Simulation summary

compound; symmetry; system; theory; surface energy [J/m²]
Ti3FeRh2; P4/mmm; (101) surface, 11.2 Å thick layer; PET-OMat-S (machine-learned potential); 2.18